Relaxed structures from a DFT study of As on Ga's site near the interface of Al2O3 on In0.5Ga0.5As(110)

They can include metastable forms and reference structures, such as a clean host or a free molecule. Learned potentials proposed many of the starting structures, and made any amorphous part.

A periodic cell (Al60As55Ga29H4In24O90, charge -2), relaxed in HSE06:
262
Lattice="11.849 0 0 0 12.4576 0 0.4713 -0.3127 30.4117" pbc="T T T"
As 1.64 4.147 0.135
As 1.644 8.252 0.166
As 7.349 8.257 0.154
As 1.654 0.008 0.291
As 7.844 4.159 0.435
Ga 3.103 6.203 0.472
Ga 9.077 1.915 0.669
Ga 8.91 6.48 0.674
Ga 8.927 10.044 0.653
Ga 2.75 10.316 0.825
As 7.721 12.3 0.791
Ga 2.762 2.125 0.873
H 8.536 12.273 2.073
In 0.223 4.142 2.362
In 0.295 8.232 2.435
In 6.133 4.172 2.495
In 6.068 8.216 2.468
As 10.454 10.249 2.52
In 0.177 12.364 2.48
As 10.498 2.034 2.636
As 4.461 2.143 2.611
As 4.454 6.162 2.552
As 10.447 6.216 2.563
As 4.422 10.268 2.609
In 5.835 12.423 2.703
Ga 9 10.339 4.522
As 1.683 4.112 4.575
As 7.651 4.089 4.62
Ga 3.141 6.136 4.639
As 1.764 8.186 4.601
As 7.634 8.248 4.576
As 1.748 12.385 4.593
Ga 3.055 2.041 4.686
Ga 8.996 1.994 4.663
Ga 9.023 6.176 4.65
Ga 3.083 10.282 4.713
As 7.572 12.4 4.665
As 10.393 10.324 6.471
In 11.918 8.255 6.623
In 11.95 12.375 6.639
As 4.412 1.975 6.749
As 10.335 1.976 6.739
In 6.021 4.045 6.71
In 11.916 4.063 6.661
As 10.349 6.15 6.728
As 4.474 6.151 6.714
In 6.079 8.249 6.718
As 4.483 10.332 6.75
In 6.109 -0.037 6.892
Ga 3.042 6.138 8.75
As 1.673 8.21 8.71
Ga 8.865 1.841 8.801
Ga 2.998 1.975 8.811
As 7.601 3.946 8.787
As 1.646 4.059 8.77
Ga 8.942 5.994 8.796
As 7.634 8.041 8.835
Ga 3.06 10.27 8.792
As 7.776 12.129 8.847
As 1.642 12.333 8.779
As 9.581 9.591 8.891
In 11.782 8.19 10.679
In 6.05 -0.04 10.765
In 5.972 4.002 10.836
As 4.421 6.105 10.808
As 4.456 10.308 10.844
In 11.912 -0.11 10.894
As 4.358 1.95 10.899
As 10.295 1.948 10.876
In 11.922 3.998 10.887
As 10.3 6.047 10.88
In 5.992 8.197 10.87
As 10.375 10.281 11.232
As 1.679 8.17 12.759
Ga 3.052 6.121 12.851
Ga 8.889 6.067 12.919
Ga 3.101 10.219 12.911
As 7.419 -0.048 13.042
Ga 3.054 1.929 13.011
Ga 8.916 1.93 12.952
As 1.718 4.028 12.951
As 7.513 4.006 12.972
As 7.545 8.166 12.989
Ga 8.768 10.354 13.022
As 1.724 12.297 12.953
In 11.819 8.204 14.72
As 10.434 1.964 14.938
As 10.324 6.067 14.937
As 10.212 10.23 14.95
In 11.837 12.252 14.9
In 11.984 4.04 15.016
As 4.314 6.086 14.977
As 4.473 10.264 15.032
In 5.93 4.02 15.079
In 5.958 8.122 15.077
As 4.395 1.931 15.163
In 6.142 -0.078 15.374
Ga 2.52 6.339 16.661
Ga 2.748 9.933 16.748
As 7.846 3.856 16.938
Ga 2.78 1.94 17.022
Ga 8.971 6.038 16.991
As 1.044 8.207 17.033
Ga 8.933 10.259 17.006
As 1.634 12.211 16.987
Ga 9.445 1.833 17.181
As 7.55 8.063 17.211
As 1.427 4.145 17.326
As 7.787 -0.017 17.474
H 3.476 9.464 18.219
H 7.119 3.891 18.265
O 3.524 6.658 18.261
O 10.374 9.965 18.343
O 10.664 2.74 18.428
O 9.934 5.517 18.83
O 3.41 1.468 18.916
Al 11.235 4.337 18.981
O 10.47 0.417 19.121
O 4.984 4.117 19.123
Al 11.045 11.316 19.238
Al 2.127 0.147 19.315
Al 3.815 5.374 19.397
Al 3.868 8.011 19.361
Al 7.078 8.475 19.646
O 5.273 9.103 19.608
O 8.096 9.896 19.723
Al 9.778 9.114 19.785
O 0.84 11.18 19.807
Al 11.149 1.788 19.942
O 8.803 7.678 19.9
Al 4.024 2.74 19.977
O 6.321 11.606 20.111
O 2.814 4.147 20.227
O 3.275 11.285 20.231
O 1.114 1.378 20.265
Al 9.02 6.039 20.251
O 2.324 8.395 20.333
O 5.949 2.354 20.435
Al 6.241 4.075 20.375
O 4.574 6.644 20.402
Al 4.93 10.64 20.403
O 7.362 5.42 20.528
O 0.773 5.771 20.475
Al 1.963 10.118 20.563
O 10.956 3.61 20.683
O 11.316 8.549 20.73
Al 6.352 0.728 20.77
O 10.109 10.739 20.814
Al 8.147 11.238 20.781
Al 0.853 7.439 20.927
O 8.077 0.57 21.136
O 6.753 7.986 21.425
Al 1.697 4.666 21.489
Al 5.91 6.402 21.558
O 10.703 1.238 21.713
O 3.56 2.182 21.664
Al 1.867 1.825 21.783
O 5.416 4.589 21.871
O 9.875 5.948 21.861
Al 11.237 9.968 22.002
O 5.263 0.449 22.08
Al 9.05 1.45 22.245
Al 10.281 4.221 22.213
O 1.25 9.981 22.179
O 5.019 10.221 22.163
O 7.791 10.526 22.419
O 1.16 3.242 22.507
O 8.796 3.183 22.608
Al 6.504 9.284 22.578
O 2.647 5.472 22.738
O 0.617 7.14 22.751
O 1.448 0.541 22.959
Al 4.84 2.013 22.977
Al 10.675 7.184 22.991
Al 11.503 0.453 23.068
O 5.19 6.654 23.143
O 10.462 8.911 23.216
Al 4.344 5.077 23.327
O 11.092 11.272 23.316
Al 4.795 11.656 23.268
O 8.985 0.475 23.722
O 11.175 4.406 23.714
Al 2.003 9.701 23.747
O 6.489 2.021 23.864
Al 1.997 6.661 23.927
O 2.928 8.224 23.869
O 4.314 3.458 24.029
Al 7.996 11.431 23.962
Al 7.648 3.346 24.1
O 4.126 0.784 24.159
O 6.179 8.756 24.206
O 3.224 10.96 24.151
O 6.3 11.751 24.202
Al 0.51 3.025 24.295
O 11.224 1.591 24.376
Al 4.563 7.681 24.416
Al 2.382 0.587 24.487
O 6.961 4.787 24.647
O 10.159 6.72 24.606
Al 10.754 10.074 24.614
O 2.103 2.269 24.941
O 3.643 6.057 24.914
O 0.732 9.723 24.932
O 8.903 10.326 24.966
Al 6.067 0.751 25.248
Al 9.551 1.325 25.229
O 8.862 2.961 25.345
Al 11.277 5.359 25.255
O 0.944 6.422 25.397
Al 3.727 2.823 25.56
O 7.761 0.53 25.949
O 12.138 3.868 25.855
Al 6.587 8.522 25.922
Al 3.345 11.076 26.001
O 2.08 -0.153 26.051
O 7.559 7.026 26.069
Al 9.309 7.041 26.135
O 4.858 8.19 26.14
O 5.059 1.845 26.32
Al 6.884 5.33 26.282
O 4.962 11.467 26.303
O 10.806 10.343 26.384
Al 3.815 5.639 26.643
O 3.026 4.014 26.729
O 10.235 5.663 26.746
O 2.555 9.743 26.835
Al 0.687 9.975 26.781
Al 9.018 10.122 26.785
O 10.125 1.456 26.875
O 7.175 9.838 26.927
O 5.407 5.452 27.066
Al 1.217 6.844 27.143
Al 9.023 3.083 27.153
O 9.483 8.385 27.248
Al 1.358 3.695 27.265
O 2.934 6.991 27.426
O 7.768 4.335 27.476
Al 3.77 8.596 27.527
O 12.183 8.3 27.567
Al 7.956 0.378 27.713
Al 5.792 10.759 27.684
O 0.976 1.999 27.82
Al 1.794 0.345 27.856
O 0.775 5.3 27.942
O 0.534 11.48 27.952
O 9.102 11.505 27.95
Al 5.004 1.243 28.066
O 3.444 0.575 28.216
Al 11.119 1.882 28.248
O 6.32 -0.091 28.273
O 8.079 2.022 28.262
O 10.441 3.534 28.306
Al 10.89 5.236 28.342
O 4.785 9.604 28.48
Al 10.692 8.268 28.591
Al 10.751 11.506 28.759
Al 6.994 3.349 28.857
O 5.472 2.604 28.996
O 10.538 6.633 29.325
O 10.587 9.833 29.42
O 10.727 0.719 29.482
H 4.627 5.884 29.711

A periodic cell (Al120As109Ga59H8In48O180, charge +2), relaxed in HSE06:
524
Lattice="11.849 12.4576 0 -11.849 12.4576 0 0.4713 -0.3127 30.4117" pbc="T T T"
As 1.665 4.129 0.151
As 1.642 8.221 0.188
As -4.487 8.257 0.182
As 7.374 8.258 0.187
As 1.664 16.59 0.153
As 1.632 20.684 0.202
As -10.21 12.432 0.318
As 1.647 12.437 0.306
As -4.031 16.586 0.425
As 7.82 16.594 0.424
Ga 3.112 6.186 0.487
Ga 3.106 18.647 0.496
Ga -2.942 6.452 0.649
Ga -2.763 14.353 0.63
Ga 9.089 14.367 0.628
Ga -2.943 18.897 0.65
Ga -2.896 10.019 0.717
Ga 8.959 10.019 0.734
Ga -9.11 10.293 0.833
Ga 2.742 10.293 0.807
As -4.086 12.272 0.833
As 7.781 12.275 0.843
Ga -9.078 14.551 0.869
Ga 2.776 14.554 0.86
H -3.258 12.288 2.105
H 8.603 12.304 2.116
In 0.25 4.14 2.357
In 0.29 8.217 2.43
In 0.248 16.575 2.358
In 0.287 20.664 2.444
As -1.392 6.198 2.549
In -5.768 8.21 2.471
In 6.063 8.207 2.452
In -11.664 12.363 2.496
In 0.186 12.356 2.482
In -5.717 16.611 2.49
In 6.134 16.624 2.489
As -1.334 2.037 2.616
As 4.461 6.157 2.583
As -1.378 10.24 2.631
As -7.422 10.254 2.615
As 4.424 10.255 2.601
As -1.341 14.485 2.616
As -7.372 14.563 2.628
As 4.485 14.574 2.619
As -1.39 18.645 2.551
As 4.457 18.626 2.588
In -5.984 12.39 2.692
In 5.854 12.392 2.665
As -1.373 22.697 2.67
As 1.722 4.12 4.578
Ga -2.786 6.186 4.622
As -4.194 8.238 4.584
As 1.751 8.212 4.616
As 7.648 8.22 4.574
Ga -2.828 10.308 4.646
Ga 8.948 10.31 4.629
As -10.109 12.384 4.628
As 1.739 12.396 4.617
Ga -2.819 14.463 4.633
Ga 9.029 14.488 4.621
As -4.167 16.55 4.609
As 1.722 16.562 4.578
As 7.684 16.565 4.608
Ga -2.79 18.617 4.612
As 1.754 20.678 4.623
Ga 3.155 6.158 4.659
Ga -8.749 10.3 4.698
Ga 3.07 10.302 4.668
As -4.225 12.394 4.661
As 7.614 12.413 4.652
Ga -8.761 14.509 4.698
Ga 3.097 14.492 4.687
Ga 3.15 18.597 4.665
In 6.047 8.257 6.632
As -1.448 2.028 6.697
In 0.154 4.116 6.668
As -1.458 6.167 6.714
As 4.498 6.157 6.741
In -5.756 8.227 6.689
In 0.129 8.244 6.667
As -7.343 10.316 6.72
As -1.457 10.327 6.702
As 4.458 10.318 6.717
In 0.142 12.398 6.689
In 6.041 12.383 6.724
In -11.666 12.46 6.723
As -1.461 14.466 6.712
In -5.752 16.545 6.699
In 0.153 16.52 6.669
In 6.098 16.546 6.698
As -1.447 18.604 6.702
As 4.496 18.611 6.729
In 0.172 20.635 6.698
As -1.44 22.783 6.71
In -5.767 12.41 6.772
As -7.371 14.484 6.753
As 4.481 14.483 6.764
As 1.718 4.1 8.778
Ga -2.803 6.157 8.803
Ga 3.087 6.177 8.772
As -4.172 8.234 8.775
As 1.709 8.243 8.758
As 7.663 8.244 8.775
Ga -8.714 10.315 8.765
Ga -2.811 10.324 8.774
Ga 3.067 10.315 8.762
As 9.032 10.324 8.776
As -10.082 12.401 8.786
As -4.178 12.41 8.839
As 1.718 12.398 8.782
As 7.661 12.4 8.841
Ga -8.736 14.506 8.824
Ga -2.799 14.478 8.807
Ga 3.088 14.469 8.822
Ga 9.116 14.509 8.804
As 1.717 16.541 8.778
As 7.665 16.521 8.802
As -4.185 16.562 8.802
Ga -2.74 18.583 8.805
Ga 3.114 18.595 8.772
As 1.76 20.696 8.758
As 4.488 6.159 10.803
As -7.337 10.319 10.798
As -1.471 10.327 10.842
As 4.462 10.318 10.796
As 4.487 18.615 10.815
In 0.179 20.651 10.828
As -1.464 22.781 10.841
In 0.181 -0.001 10.852
As -1.449 2.034 10.907
In 0.163 4.107 10.894
As -1.452 6.165 10.889
In -5.767 8.226 10.852
In 0.136 8.255 10.859
In 6.036 8.254 10.908
In -5.784 12.423 10.913
In 0.138 12.397 10.876
As -7.389 14.481 10.907
As -1.463 14.475 10.896
As 4.461 14.48 10.895
In -5.774 16.539 10.892
In 0.164 16.514 10.895
In 6.076 16.54 10.893
As -1.438 18.605 10.901
In 6.016 12.391 10.973
Ga 3.134 6.177 12.875
As 1.762 8.249 12.905
Ga -8.665 10.316 12.861
Ga -2.92 10.345 12.854
Ga 3.149 10.316 12.884
Ga 8.852 10.345 12.882
As -10.087 12.357 12.937
As 1.757 12.369 12.939
Ga 3.128 18.618 12.868
As 1.765 20.717 12.898
As 1.782 4.095 12.953
Ga -2.835 6.17 12.963
As -4.225 8.224 12.958
As 7.616 8.205 12.97
As -4.251 12.436 13.019
As 7.591 12.457 13.031
Ga 3.131 14.443 13.025
Ga -8.722 14.46 13.016
Ga -2.849 14.472 12.976
Ga 8.999 14.498 12.985
As 1.782 16.538 12.955
As -4.23 16.552 13.001
As 7.62 16.566 13.002
Ga -2.838 18.6 12.972
As -1.557 22.744 14.826
In 0.099 8.318 14.937
As -1.571 10.287 14.862
As -7.259 10.387 14.877
As 4.592 10.389 14.875
In 0.009 12.34 14.892
In 11.864 12.349 14.888
In 0.099 20.76 14.923
As -1.376 2.052 14.975
In 0.205 4.111 15.041
As -1.41 6.17 15
As 4.395 6.155 14.985
In -5.832 8.212 15.049
As -1.386 14.499 14.982
In 0.204 16.543 15.042
As -1.407 18.614 14.997
As 4.389 18.624 14.979
In 6.001 8.209 15.07
In -5.833 16.536 15.111
In 6.015 16.548 15.112
As -7.386 14.455 15.15
As 4.466 14.466 15.159
In -5.609 12.451 15.311
In 6.222 12.456 15.333
Ga 2.616 6.446 16.698
Ga -8.832 10.288 16.728
Ga 3.027 10.3 16.738
Ga 2.614 18.902 16.695
Ga -2.921 10.268 16.933
Ga 8.932 10.264 16.92
As -10.209 12.365 16.912
As 1.64 12.368 16.916
Ga -2.832 6.039 17.02
Ga -9.039 14.497 17.026
Ga 2.808 14.495 17.033
As -3.937 16.3 16.967
As 7.912 16.311 16.968
Ga -2.832 18.483 17.018
As 1.383 8.482 17.135
As 1.366 20.932 17.124
As -4.274 8.08 17.176
As 7.585 8.078 17.172
As 1.492 4.255 17.323
Ga -2.266 14.233 17.304
Ga 9.581 14.254 17.294
As 1.492 16.712 17.324
As -4.037 12.443 17.439
As 7.829 12.442 17.428
H -7.888 10.372 17.997
H 3.99 10.403 17.992
H 7.11 16.445 18.244
H -4.745 16.45 18.236
O 3.584 6.634 18.335
O -1.524 9.985 18.296
O 3.577 19.095 18.334
O -1.523 22.443 18.285
O -1.058 2.815 18.452
O -1.058 15.27 18.455
O -1.891 5.541 18.854
O -8.46 13.912 18.896
O 3.39 13.913 18.901
O -1.892 17.998 18.852
O -1.38 12.935 19.031
O 10.47 12.935 19.029
Al -0.532 4.428 19.095
O -6.873 16.518 19.146
O 4.975 16.519 19.145
Al -0.532 16.884 19.093
Al -0.876 11.338 19.218
Al 10.975 11.338 19.211
Al -9.756 12.595 19.289
Al 2.093 12.594 19.292
Al 3.793 5.284 19.415
Al 3.791 17.743 19.413
Al 3.855 7.847 19.58
Al -4.818 8.443 19.627
Al 7.031 8.444 19.625
O -6.691 9.026 19.586
O 5.159 9.023 19.582
Al 3.855 20.307 19.578
Al -2.119 9.101 19.732
O -3.809 9.871 19.693
O 8.04 9.872 19.685
O 0.785 11.177 19.728
Al -2.119 21.56 19.724
O 0.787 23.633 19.721
O -3.097 7.658 19.872
O -3.097 20.116 19.868
Al -0.692 1.813 19.959
Al -0.69 14.271 19.962
Al -7.837 15.139 19.997
Al 4.012 15.141 20
O -5.592 11.563 20.076
O 6.257 11.566 20.07
O 2.77 4.085 20.233
O -8.658 11.272 20.243
O 3.19 11.269 20.243
O 2.769 16.544 20.234
O 1.097 1.356 20.27
Al -2.862 6.025 20.256
O 2.284 8.362 20.342
Al -7.001 10.61 20.343
Al 4.848 10.61 20.336
O 1.097 13.815 20.273
Al -2.862 18.483 20.255
O 2.283 20.821 20.336
O 0.702 5.7 20.414
O -5.924 14.752 20.422
O 5.925 14.753 20.423
Al -5.619 16.469 20.41
Al 6.229 16.47 20.409
O 0.702 18.159 20.413
O -4.511 5.379 20.538
O 4.516 6.503 20.526
Al 1.874 10.102 20.534
O -4.511 17.836 20.537
O 4.517 18.962 20.523
Al 1.875 22.561 20.531
O -0.922 3.6 20.734
O -0.575 8.535 20.672
O -0.922 16.059 20.735
O -0.575 20.993 20.665
O -1.787 10.735 20.768
O 10.063 10.733 20.761
Al -3.768 11.192 20.776
Al 8.081 11.193 20.77
Al -5.545 13.129 20.771
Al 6.302 13.129 20.773
Al 0.777 7.391 20.901
Al 0.776 19.849 20.898
O -3.815 12.976 21.115
O 8.033 12.976 21.114
O -5.16 7.944 21.397
O 6.69 7.944 21.394
Al 1.651 4.615 21.495
Al 1.649 17.074 21.494
Al 5.927 6.319 21.611
Al 5.926 18.777 21.61
O -1.192 13.646 21.686
O 10.656 13.645 21.685
O -8.314 14.598 21.676
O 3.535 14.601 21.679
Al 1.844 1.784 21.797
Al 1.845 14.243 21.799
O -2.031 5.926 21.87
O -6.415 16.96 21.922
O 5.432 16.961 21.92
O -2.032 18.385 21.87
Al -0.678 9.943 21.98
Al -0.679 22.399 21.975
O -6.884 10.182 22.112
O 4.967 10.181 22.106
O -6.624 12.865 22.084
O 5.222 12.864 22.083
O 1.178 22.414 22.148
Al -1.648 4.193 22.242
O 1.179 9.957 22.151
Al -2.846 13.86 22.235
Al 9.001 13.859 22.234
Al -1.648 16.652 22.243
O -4.106 10.48 22.404
O 7.745 10.479 22.399
O 1.128 3.201 22.52
O 1.127 15.659 22.521
Al -5.407 9.25 22.554
Al 6.443 9.251 22.551
O -3.114 15.592 22.611
O 8.734 15.591 22.61
O 2.611 5.438 22.719
O 0.56 7.074 22.709
O 2.61 17.896 22.719
O 0.559 19.534 22.708
Al -1.228 7.147 23.002
O -10.448 12.959 22.963
O 1.403 12.961 22.965
Al -7.043 14.424 22.999
Al 4.806 14.424 23.001
Al -1.228 19.604 23.003
Al -0.393 12.876 23.058
Al 11.454 12.875 23.056
O 5.183 6.589 23.176
O -1.433 8.875 23.188
Al -7.104 11.602 23.244
Al 4.744 11.599 23.242
O 5.181 19.047 23.175
O -1.434 21.332 23.183
Al 4.308 5.027 23.339
O -0.819 11.237 23.298
O 11.028 11.236 23.293
Al 4.307 17.484 23.339
O -0.727 4.381 23.719
Al 1.951 9.662 23.717
O -2.92 12.889 23.714
O 8.929 12.887 23.712
O -0.727 16.842 23.72
Al 1.949 22.12 23.715
O 2.876 8.179 23.83
O 2.876 20.638 23.83
Al 1.952 6.617 23.915
O -5.415 14.419 23.892
O 6.435 14.416 23.891
Al 1.952 19.076 23.915
Al -3.907 11.384 23.959
Al 7.942 11.382 23.955
O -7.588 15.87 24.044
O 4.263 15.871 24.046
O -8.661 10.897 24.132
O 3.193 10.892 24.133
Al -4.265 15.75 24.114
Al 7.583 15.747 24.113
O -5.727 8.726 24.183
O 6.123 8.727 24.181
O -5.608 11.683 24.195
O 6.242 11.68 24.191
O -7.773 13.189 24.163
O 4.076 13.188 24.165
Al 0.454 2.99 24.296
Al 0.455 15.45 24.297
O -0.682 1.555 24.364
Al 4.512 7.647 24.401
O -0.681 14.016 24.364
Al 4.511 20.104 24.401
Al -9.516 13.02 24.486
Al 2.333 13.024 24.489
O -1.735 6.703 24.619
Al -1.141 10.038 24.601
O -1.735 19.165 24.622
Al -1.142 22.494 24.597
O -4.929 17.202 24.659
O 6.919 17.2 24.659
O 3.583 6.024 24.908
O 0.685 9.686 24.914
O 3.581 18.483 24.909
O 0.684 22.143 24.912
O 2.048 2.234 24.962
O -2.99 10.276 24.958
O 8.858 10.273 24.957
O 2.049 14.696 24.964
Al -2.353 13.735 25.224
Al 9.495 13.732 25.224
Al -0.626 5.332 25.258
Al -5.859 13.125 25.271
Al 5.987 13.118 25.273
Al -0.626 17.792 25.26
O 0.895 6.393 25.388
O -3.041 15.368 25.351
O 8.807 15.366 25.351
O 0.894 18.853 25.389
Al -8.167 15.242 25.576
Al 3.685 15.244 25.579
O 0.228 3.837 25.853
Al -5.309 8.496 25.898
Al 6.542 8.498 25.896
O 0.229 16.297 25.854
Al -8.54 11.025 25.969
Al 3.313 11.028 25.969
O -9.806 12.257 26.04
O 2.045 12.258 26.04
O -4.144 12.92 25.955
O 7.706 12.915 25.955
O -4.336 7.001 26.071
Al -2.588 7.023 26.148
O -7.041 8.167 26.121
O 4.809 8.169 26.12
O -4.334 19.462 26.072
Al -2.586 19.484 26.153
O -6.936 11.46 26.31
O 4.918 11.467 26.308
O -6.85 14.253 26.341
O 5.004 14.256 26.341
Al -5.01 17.76 26.288
Al 6.837 17.758 26.287
O -1.085 10.312 26.378
O -1.086 22.769 26.375
Al 3.771 5.61 26.637
Al 3.77 18.07 26.639
O 2.983 3.985 26.734
O 2.984 16.444 26.736
O -1.663 5.641 26.754
O 2.512 9.711 26.82
Al 0.647 9.944 26.767
Al -2.878 10.091 26.781
Al 8.973 10.092 26.781
O -1.661 18.102 26.757
O 2.509 22.166 26.82
Al 0.645 22.401 26.766
O -4.725 9.808 26.917
O 7.126 9.809 26.916
O -1.772 13.866 26.873
O 10.075 13.861 26.874
O 5.361 5.434 27.074
Al 1.173 6.812 27.134
O 5.359 17.889 27.074
Al 1.172 19.271 27.135
Al 1.313 3.665 27.24
Al -2.88 15.496 27.152
Al 8.968 15.496 27.151
Al 1.313 16.123 27.241
O -2.409 8.361 27.275
O -2.408 20.822 27.283
O 2.889 6.961 27.43
O 2.887 19.42 27.434
Al 3.727 8.564 27.506
O 7.713 16.749 27.483
O -4.135 16.751 27.484
Al 3.727 21.021 27.506
O 0.296 8.271 27.579
O 0.294 20.729 27.584
Al -6.105 10.722 27.684
Al 5.747 10.725 27.682
Al -3.944 12.788 27.717
Al 7.91 12.787 27.716
O 0.935 1.975 27.816
Al -10.099 12.778 27.809
Al 1.752 12.778 27.812
O 0.936 14.434 27.818
O 0.735 5.264 27.943
O 0.735 17.722 27.944
O -2.788 11.46 27.973
O 0.493 11.459 27.956
O 9.064 11.457 27.978
O 0.491 23.917 27.959
Al -6.902 13.654 28.082
Al 4.952 13.655 28.081
Al -0.772 1.851 28.227
Al -0.772 14.308 28.23
O -1.458 3.498 28.306
Al -1.001 5.2 28.335
O -5.578 12.322 28.294
O 6.275 12.322 28.295
O -8.472 13.005 28.261
O 3.382 13.007 28.252
O -3.816 14.433 28.271
O 8.034 14.433 28.272
O -1.458 15.957 28.308
Al -1 17.658 28.337
O -7.121 9.571 28.477
O 4.73 9.574 28.475
Al -1.193 8.245 28.604
Al -1.192 20.704 28.614
Al -1.136 11.474 28.764
Al 10.714 11.475 28.773
Al -4.909 15.759 28.849
Al 6.941 15.759 28.85
O -6.425 15.007 29.032
O 5.425 15.006 29.035
O -1.344 6.595 29.339
O -1.344 19.051 29.345
O -1.274 9.805 29.475
O -1.159 13.161 29.491
O 10.69 13.165 29.494
O -1.27 22.264 29.492
H 4.672 5.881 29.763
H 4.659 18.354 29.765
